1. (101)-oriented α-cristobalite SiO$_{2}$ with surface concentrations of 2.4 × 10¹⁴ OSi(CH3)3/cm² and 2.4 × 10¹⁴ OH/cm², surface C atom (bonded to 3 H, and to C of the adsorbate; 1.8 Å below the adsorbate-free surface's top heavy atom) beside reacted acetone (turned into C4H9O (with CH3 from the slab, on Si)), surface concentration Γ = 0.61 nm⁻²: HSE06 ΔSCF on r2SCAN+rVV10 geometries (remark: its lab check passed, but had no case like this; one of several forms of this termination; other products may be lower) C 1s core ionization energy (relative to the vacuum level of the surface with no adsorbate, calibrated using one experimental peak) 288.96 eV